Within r²SCAN+rVV10, an I atom (bonded to Hf, and to 2 Mo of the surface) of intact adsorbed HfI4 on Mo(110) surface with a 1/2 ML (2×1) oxygen overlayer in threefold sites (coverage 0.89 per nm²) is found to have a bond length d(I-Hf) of 3.02 Å, a shortest I–Mo bond length to the surface of 2.91 Å, a max. I-Mo bond length (adsorbate-substrate) of 3.24 Å and a z coordinate relative to the highest non-hydrogen atom of the slab without adsorbate of 1.6 Å. loss of one H atom from adsorbed CH3CH(CH3)NH to the surface, forming CH3CH(CH3)N* and H*, on Si-terminated CoSi2(111) was studied in rev-vdW-DF2, where its d_TS(N-H), breaking bond equals 1.61 Å, its TS imaginary mode frequency with a frozen slab (absolute value) equals 924 1/cm, its net Bader charge on the adsorbate in the activated complex equals -1.18 e and its change in forward activation energy on including zero-point energy equals -0.21 eV. Within r²SCAN+rVV10, SiMe3Cl adsorbed on Si(100)-(2×1), with one Cl on each dimer atom (coverage 0.85 per nm², intact) is found to have a shortest intermolecular-type (nonbonded) Cl···Cl distance, adsorbed species to surface of 3.56 Å. An In atom (bonded to 5 O; to 6 O without the defect; 2.61 Å from the defect) at an O vacancy holding one H (charge +1; as H on metal; the missing O was bonded to 1 In, 1 Ga and 2 Zn; nearest metals Ga at 1.9 Å, Zn at 2.1 Å, Zn at 2.5 Å, In at 2.6 Å and Ga at 3.5 Å) in a-InGaZnO4 (cooling rate 3 K/ps) was studied in HSE06 on r²SCAN geometries (remark: such values missed their lab check, which had only other elements; a learned potential made the glass), where its ¹¹⁵In nuclear quadrupole coupling constant (C_Q) equals -475 MHz.